{"formula": "shorted FeCAP made of (001)-oriented Pca21 Hf0.5Zr0.5O2 and W(110) electrodes", "case": "8 cation monolayers, chemically ordered alloy, epitaxially strained bcc W, ideal abrupt monodomain, nonpolar reference cubic fluorite, Ti substituted for the electrode metal in the plane next to the film at the top interface, P pointing toward the bottom, away from the top interface", "xc": "RPBE on r2SCAN+rVV10 geometries", "remark": "not checked against measurements", "shift of the top interface's electron barrier from the unmodified interface's [eV]": -0.37}